compound; space group; theory; result
RhCu2Au; P4/mmm; DFT-r2SCAN; "second-order elastic constant C11 187 GPa; second-order elastic constant C12 179 GPa; second-order elastic constant C13 169 GPa; second-order elastic constant C33 220 GPa; second-order elastic constant C44 93.4 GPa; second-order elastic constant C66 111 GPa"
RbCrOsO6; P312; DFT-r2SCAN; "me* in the ab plane 24 m0; electron effective mass along c 25 m0"
inverse spinel nickel cobaltite; Imma; r²SCAN+U; mean Ni spin magnetic moment including the spin polarization it induces 2 μB
RbIn2AcBr6; R3; r²SCAN+rVV10; "me* in the ab plane 1.3 m0; electron effective mass along c 1.2 m0"
Ca2Zn2As3; C2/m; DFT-r2SCAN; "average Bader charge of Ca 1.43 e; average Bader charge of Zn 0.49 e; average Bader charge of As -1.28 e"
CeCuAl; P-62m; DFT-r2SCAN; "Al 3p orbital occupancy per atom 2.3; band center ε_3p − EF of occupied Al states -2.39 eV"
Sr3ZrF10; Cmcm; r²SCAN shifted to the HSE06 gap; "optical absorption edge at 1 μm⁻¹ (direct transitions only) 8.33 eV; calculated onset–gap separation (E_onset − E_gap) 0.11 eV; optical absorption edge at 10 μm⁻¹ (direct transitions only) 9.61 eV; absorption coefficient at 589 nm from direct transitions 0.00 per μm; ideal solar cell efficiency for a 0.5 μm thick absorber with direct absorption only 0.0 %"
aluminum antimonate (AlSbO4); Pnc2; DFT-r2SCAN; "band gap pressure coefficient 44.7 meV/GPa; calculated ∂Eg/∂(ln V) -9.92 eV; calculated aV (lowest direct gap) -10.3 eV; B 222 GPa"
Ta3WTe2S6; Imm2; r²SCAN+rVV10; "Drude plasma frequency 2.18 eV; square root of the mean-square Fermi velocity 2.69 ×10⁵ m/s; ρ0λ product 29.7 ×10⁻¹⁶ Ω m²; min. plasma freq. 0.41 eV; highest plasma frequency ωp in any direction 2.80 eV; figure of merit ρλ along the optimal transport axis 17.5 ×10⁻¹⁶ Ω m²"
PdCu6Au; P-6m2; DFT-r2SCAN; "Drude plasma frequency 6.75 eV; square root of the mean-square Fermi velocity 8.95 ×10⁵ m/s; ρ0λ product 10.1 ×10⁻¹⁶ Ω m²; min. plasma freq. 6.34 eV; highest plasma frequency ωp in any direction 7.49 eV; figure of merit ρλ along the optimal transport axis 8.56 ×10⁻¹⁶ Ω m²"
Cs2As2Te5; P-1; r²SCAN+rVV10; calculated band gap Eg 0.42 eV
TiVIr6; P4/mmm; DFT-r2SCAN; "average Bader charge of Ti 1.64 e; average Bader charge of V 1.42 e; average Bader charge of Ir -0.51 e"
LaTaN3; C2/m; r²SCAN shifted to the HSE06 gap; "zero-frequency electronic refractive index 2.67; clamped-ion dielectric permittivity ε(∞) 7.14; real part of the complex refractive index at 589 nm 2.90; birefringence in the long-wavelength limit 0.313; birefringence (λ = 589 nm) 0.495; optical absorption edge at 1 μm⁻¹ (direct transitions only) 2.76 eV"
AlCrCl6; C2; r²SCAN+U+rVV10; "average Bader charge of Al 2.47 e; average Bader charge of Cr 1.66 e; average Bader charge of Cl -0.69 e"
WIr2Al8; Immm; DFT-r2SCAN; "N(EF) including spin-orbit coupling 0.15 per eV per atom; atomisation energy per atom including spin-orbit effects 5.03 eV atom⁻¹"
Mn3OF8; P-1; DFT-HSE06; calculated band gap Eg 1.96 eV
Cm6ZrO12; R-3; DFT-HSE06; calculated band gap Eg 0.00 eV
NaLi2CeSb2; P-3m1; DFT-r2SCAN; centroid of the occupied Sb 5p PDOS (E_VBM = 0) -1.76 eV
MnFePd4Ga2; P4/mmm; DFT-r2SCAN; heat of formation -0.48 eV atom⁻¹
Ba3Lu2WO9; P-3m1; DFT-r2SCAN; mean atomic volume 15.0 Å³ per atom
NiCuAu6; I4/mmm; DFT-r2SCAN; calculated band gap Eg 0.00 eV
LaRhZn2; Cmcm; DFT-r2SCAN; "EFG tensor eigenvalue Vzz for Zn 2.70 ×10²¹ V/m²; EFG asymmetry (Zn) 0.36; Zn NQCC (absolute value) 7.98 MHz; max. NQR freq. (Zn) 2.33 MHz"
BaCa2PdO5; Immm; DFT-r2SCAN; "wavelength of the dip in R(λ) 570 nm; reflectivity at the dip 15 %"
Y2Hf5Ir3; Cmc21; DFT-r2SCAN; "Drude plasma frequency 1.92 eV; square root of the mean-square Fermi velocity 1.94 ×10⁵ m/s; ρ0λ product 27.6 ×10⁻¹⁶ Ω m²; min. plasma freq. 1.35 eV; highest plasma frequency ωp in any direction 2.42 eV; figure of merit ρλ along the optimal transport axis 17.9 ×10⁻¹⁶ Ω m²"
Cu3Ag2Au4; C2/m; DFT-r2SCAN; "imaginary part of the dielectric constant due to interband transitions at 0.5 eV 67; imaginary part of the dielectric constant due to interband transitions at 0.75 eV 24; imaginary part of the dielectric constant due to interband transitions at 1 eV 9.2; imaginary part of the dielectric constant due to interband transitions at 1.25 eV 4.5; imaginary part of the dielectric constant due to interband transitions at 1.5 eV 2.7; imaginary part of the dielectric constant due to interband transitions at 2 eV 4.9"
Ni2SbTe2; P63/mmc; r²SCAN+rVV10; "Ni 3d PDOS at EF (states/eV/Ni atom) 0.41; Sb 5s PDOS at EF (states/eV/Sb atom) 0.044; Sb 5p PDOS at EF (states/eV/Sb atom) 0.16; Te 5s PDOS at EF (states/eV/Te atom) 0.012; Te 5p PDOS at EF (states/eV/Te atom) 0.50"
Rb4YI7; C2/m; r²SCAN+rVV10; "average Bader charge of Rb 0.84 e; average Bader charge of Y 1.97 e; average Bader charge of I -0.76 e"
C9H13CuIN9S3; P-1; r²SCAN+rVV10 shifted to the HSE06 gap; "calculated onset–gap separation (E_onset − E_gap) 0.00 eV; optical absorption edge at 10 μm⁻¹ (direct transitions only) 3.51 eV; absorption coefficient at 589 nm from direct transitions 0.00 per μm; ideal solar cell efficiency for a 0.5 μm thick absorber with direct absorption only 8.4 %"
Hf6NiRh5; Immm; DFT-r2SCAN; "average Bader charge of Hf 1.58 e; average Bader charge of Ni -1.29 e; average Bader charge of Rh -1.64 e"
ScAg2; Cmcm; DFT-r2SCAN; "mean atoms-in-molecules (AIM) basin volume for Sc 11.6 Å^3; mean atoms-in-molecules (AIM) basin volume for Ag 22.4 Å^3"
YMgPt4; F-43m; DFT-r2SCAN; "minimum Pt–Pt interatomic distance 2.65 Å; shortest Mg–Pt distance 3.13 Å; shortest Y–Pt distance 3.13 Å"
CsNaMnSe3; P21/m; r²SCAN+rVV10; μ_Mn 3.24 μB